At the r²SCANh level, Cr2SiO4 (Fddd, No. 70) shows a net magnetic moment μ of 0.0 μ_B/atom.